At the HSE06 level, cubic PtFeSc$_2$ [Fm$\bar{3}$m] shows a DOS within ~0.4 eV of E$_F$ of 0.259 states/eV per atom.
According to HSE06, a neutral carbon interstitial defect in tetragonal BiIn$_2$Mg [P4/mmm] (32-atom supercell) has a DOS within ~0.4 eV of E$_F$ of 0.364 states/eV per atom.
According to HISS, molybdenum at the chromium position (3-fold site) in cubic Cr$_{23}$C$_6$ [Fm$\bar{3}$m] (1 of 23 replaced) (remark: doubtful: the cells may differ in a second way, such as a distortion that only some of them made, so their differences needn't come from the stated change) has a DOS within ~0.4 eV of E$_F$ of 0.380 states/eV per atom.
According to PBEsol, HfTiFeIr [F-43m] has a DOS within ~0.4 eV of E$_F$ of 0.650 states/eV per atom, a spin polarization near the Fermi level of 39.95 % and a largest local magnetic moment (spin contribution) of 1.291 Bohr magnetons.
According to rev-vdW-DF2, monoclinic Ru$_2$La$_2$CGe$_2$ [C2/m] has a DOS within ~0.4 eV of E$_F$ of 0.502 states/eV per atom.
At the HSE12s level, bromine at the selenium position in hexagonal SnHf$_4$C$_2$Se [P$\bar{6}$m2] (1 of 4 replaced) shows a DOS within ~0.4 eV of E$_F$ of 0.256 states/eV per atom.
At the HSE06 level, LaAu6Si2 [P4/mmm] shows a DOS within ~0.4 eV of E$_F$ of 0.290 states/eV per atom.
According to HISS, palladium at the silver position (next to 8 Ca) in monoclinic Ag$_5$IrCa$_6$ [C2/m] (1 of 15 replaced) has a DOS within ~0.4 eV of E$_F$ of 0.403 states/eV per atom.
According to r2SCAN+SOC, MgAgZn2 [I-4m2] has a DOS within ~0.4 eV of E$_F$ of 0.233 states/eV per atom.
At the MS-B86bl level, MnCo2Sn [Fm-3m] shows a DOS within ~0.4 eV of E$_F$ of 0.512 states/eV per atom, a spin polarization near the Fermi level of 30.91 % and a largest local magnetic moment (spin contribution) of 3.337 Bohr magnetons. Experimentally, it has an ordered moment of 4 μB (L2_1, for Mn).
According to GAM, Au substituting for Co in hexagonal MnCoGe [P63/mmc] (1 in 12) has a DOS within ~0.4 eV of E$_F$ of 0.652 states/eV per atom, a spin polarization near the Fermi level of -36.96 % and a largest local magnetic moment (spin contribution) of 3.568 Bohr magnetons.
At the r2SCAN+SOC level, rhombohedral perovskite CuLaO$_3$ shows a DOS within ~0.4 eV of E$_F$ of 0.248 states/eV per atom.
At the WC level, iron at the cobalt position in trigonal Co$_2$TiP$_2$ [P$\bar{3}$m1] (25% Fe substitution) shows a DOS within ~0.4 eV of E$_F$ of 0.799 states/eV per atom.
At the r2SCAN level, CrMo3Fe2 [Amm2] (remark: doubtful) shows a DOS within ~0.4 eV of E$_F$ of 0.658 states/eV per atom, a spin polarization near the Fermi level of 4.73 % and a largest local magnetic moment (spin contribution) of 2.797 Bohr magnetons.
According to HSE06, a neutral palladium-site vacancy (site 2 of 4) in monoclinic In$_3$Pd$_7$ [C2/m] (30-atom supercell) has a DOS within ~0.4 eV of E$_F$ of 0.243 states/eV per atom.
According to optB88-vdW, tetragonal Al$_3$Pt$_{12}$Nb [P4/mmm] has a DOS within ~0.4 eV of E$_F$ of 0.461 states/eV per atom.
At the r2SCAN level, ZrTe3 [P21/m] shows a DOS within ~0.4 eV of E$_F$ of 0.278 states/eV per atom.
According to r2SCAN, tetragonal Ni$_3$Co$_2$Fe$_3$ [P4mm] has a DOS within ~0.4 eV of E$_F$ of 0.790 states/eV per atom, a spin polarization near the Fermi level of -65.54 % and a largest local magnetic moment (spin contribution) of 2.856 Bohr magnetons.
According to PBEsol, manganese at the nickel position in tetragonal Ga$_3$Ni$_2$Ru [P4/mmm] (1 of 8 replaced) has a DOS within ~0.4 eV of E$_F$ of 0.456 states/eV per atom, a spin polarization near the Fermi level of -4.71 %, a total magnetization of the cell of 2.184 Bohr magnetons and a largest local magnetic moment (spin contribution) of 2.394 Bohr magnetons.
At the WC level, tetragonal In$_3$Au$_2$Sb [P$\bar{4}$m2] shows a DOS within ~0.4 eV of E$_F$ of 0.361 states/eV per atom.
According to optB86b-vdW, Pt3PdCoNiSi6 [Pm] has a DOS within ~0.4 eV of E$_F$ of 0.168 states/eV per atom.
At the PBEsol level, monoclinic Al$_6$GaZn$_5$Hf$_4$ [Cm] (near configuration) (remark: doubtful: the average over energy may be far from the value at the Fermi level itself, and can even change the other way) shows a DOS within ~0.4 eV of E$_F$ of 0.274 states/eV per atom.
According to PBEsol, CaLaTi2O6 [R32] has a DOS within ~0.4 eV of E$_F$ of 0.288 states/eV per atom.
According to HSE06, lutetium at the yttrium position (8-fold site) in hexagonal Y$_5$Ge$_3$O [P6$_3$/mcm] (1 of 20 replaced) has a DOS within ~0.4 eV of E$_F$ of 0.322 states/eV per atom.